Simulation summary

PBE predicts that WGeSi [No. 63] has a computed band gap E_g of 0.0 eV.

r²SCAN predicts that alpha-CsSnBr3 (remark: doubtful: it includes the strain energy of another functional's geometry) has a formation energy per atom of -1.5 eV per atom.

PBEsol gives HfTiMo2CN3 [No. 156] (superlattice with a 2 + 2 repeat) a formation energy per atom of -0.8 eV per atom.

PBEsol gives PbCl2 [No. 225] a density of 5.568 g/cc, an average distance from each atom to its closest neighbor of 2.998 Å, an a-axis lattice constant of 6.923 Å and an avg. distance from Pb to its 8 NNs of 2.998 Å. As measured, PbCl2 (Pnma) has a density of 5.85 g/cm³ (293 K).

r²SCAN predicts that CsLuScCAs [P4mm] (1 + 1 superlattice) has a computed band gap E_g of 0.8 eV.

RPBE predicts that K2SeBr6 [No. 225] has a computed band gap E_g of 1.7 eV.

WC predicts that ScGaO3 [No. 194] has a mean atomic volume of 11 Å3/atom.

r²SCAN predicts that ordered Sn0.5Ge0.5S0.5Te0.5 [No. 26] (remark: doubtful: it includes the strain energy of another functional's geometry) has a formation energy per atom of -0.2 eV per atom.

MS2 predicts that a freestanding sheet of MoTe2 has an IP of 5.0 eV.

CHGNet 0.3.0 (machine-learned potential) gives VTaO4 [No. 119] an isotropic shear modulus μ (Hill approximation) of 37.69 GPa, a Hill-averaged Young's modulus of 103.8 GPa, an elastic stiffness coefficient c11 of 297.1 GPa, an elastic stiffness coefficient c12 of 132.9 GPa, an elastic stiffness coefficient c13 of 91.49 GPa and an elastic stiffness coefficient c33 of 143.8 GPa.

r²SCAN gives ordered Ba0.5Sr0.5Zr0.5Ti0.5O3 [No. 6] (superlattice with a 1 + 1 repeat) an avg. distance from Ba to its 12 NNs of 2.920 Å and an avg. distance from Sr to its 12 NNs of 2.864 Å.

PBE+D3(BJ) predicts that a sheet of Bi2S3 has a formation energy per atom of -0.4 eV per atom.

r²SCAN gives ordered NiSi0.25Ge0.75 [No. 6] an avg. distance from Ni to its 10 NNs of 2.539 Å.

PBE predicts that PdPtCd4Zn2 [No. 25] (superlattice with a 1 + 1 repeat) has an electronic density of states near the Fermi level (within about 0.4 eV) of 0.338 states/eV per atom.

PBEsol predicts that Mg3AsP [No. 164] (superlattice with a 2 + 2 repeat) has a mean atomic volume of 20 Å3/atom.

r2SCAN+D3(BJ) gives ThAg2 [No. 191] a formation energy per atom of -0.1 eV per atom.

mBJ gives ZnHgHf2O6 [R32] (1 + 1 superlattice) an electron band mass of 0.53 mₑ.

MACE-MPA-0 (machine-learned potential) predicts that MnNi3Al2Zn2 [No. 99] (superlattice with a 2 + 2 repeat) has an isotropic shear modulus μ (Hill approximation) of 53.82 GPa, a Hill-averaged Young's modulus of 142.7 GPa, an ω_max(Γ) of the simulation cell of 306.2 cm⁻¹, a Poisson's ratio (Voigt–Reuss–Hill average) of 0.326, a v_L (polycrystal) of 5.473 km s⁻¹ and a transverse wave speed c_T in a polycrystalline solid of 2.783 km s⁻¹.

PBEsol predicts that ordered AlAs0.5P0.5 [No. 160] (superlattice with a 1 + 1 repeat) has a density of 3.064 g/cc, an average distance from each atom to its closest neighbor of 2.393 Å, an a-axis lattice constant of 3.941 Å, a lattice constant c of 19.32 Å, an avg. distance from P to its 4 NNs of 2.390 Å and an avg. distance from As to its 4 NNs of 2.439 Å.

r2SCAN+rVV10 gives orthorhombic SiS2 (remark: doubtful: it includes the strain energy of another functional's geometry) a formation energy per atom of -0.8 eV per atom. When SiS2 (Ibam) is measured, the formation enthalpy is -250.6 kJ/mol (298 K).

PBE predicts that WGe2 [No. 139] has a formation energy per atom of 0.1 eV per atom.

PET-OMat-S (machine-learned potential) gives NbW2CrAsP [No. 99] (superlattice with a 1 + 1 repeat) a bulk modulus B of 187 GPa.

PET-OMat-S (machine-learned potential) gives TiAlW4 [No. 67] (superlattice with a 2 + 2 repeat) a mean atomic volume of 16 Å3/atom.

LDA predicts that MnFeNi [No. 107] (remark: doubtful) has a total magnetic moment per atom of 0.2 Bohr magnetons per atom.

rSCAN gives a freestanding sheet of MoS2 (remark: doubtful: it includes the strain energy of another functional's geometry) a formation energy per atom of -1.0 eV per atom.

PBE gives AlGaNP [No. 6] (superlattice with a 1 + 1 repeat) a ⟨d_NN⟩ for Ga of 2.068 Å and a ⟨d_NN⟩ for Al of 1.963 Å.

PBEsol predicts that ordered AlSb0.25As0.75 [No. 156] has a transverse wave speed c_T in a polycrystalline solid of 2.994 km s⁻¹ and a θ_D^el of 342.1 K.

PBEsol gives HfTiC2 [P4/mmm] a formation energy per atom of -0.9 eV per atom.

rev-vdW-DF2 gives ordered Hf0.5Zr0.5SnS2Se2 [No. 156] (superlattice with a 1 + 1 repeat) a density of 5.368 g/cc, an average distance from each atom to its closest neighbor of 2.644 Å, an a-axis lattice constant of 3.742 Å, a lattice constant c of 24.26 Å, an avg. distance from Hf to its 6 NNs of 2.571 Å and an avg. distance from Zr to its 6 NNs of 2.585 Å.

PBE gives ZrNbHfCN2 [No. 123] (superlattice with a 1 + 1 repeat) an electronic density of states near the Fermi level (within about 0.4 eV) of 0.336 states/eV per atom.

PBEsol predicts that ferroelectric LiNbO3 [No. 161] (remark: doubtful) has an electron band mass of 1.42 mₑ.

PBEsol predicts that TiMo2RuCN [No. 44] (superlattice with a 1 + 1 repeat) has a formation energy per atom of -0.4 eV per atom.